{"formula": "MoSn3Zr2Se12", "sg": "P312, trigonal", "xc": "rev-vdW-DF2", "remark": "doubtful: the cell and its end members may not have kept one structure", "ZrSn2Se6–ZrMo2Se6 mixing energy (P-31c endmembers as reference) [meV atom⁻¹]": 9.340}
{"formula": "Mo3SnZr2Se12", "sg": "P312, trigonal", "xc": "r²SCAN+rVV10", "remark": "doubtful: it includes the strain energy of another functional's geometry", "ZrSn2Se6–ZrMo2Se6 mixing energy (P-31c endmembers as reference) [meV atom⁻¹]": 23.12}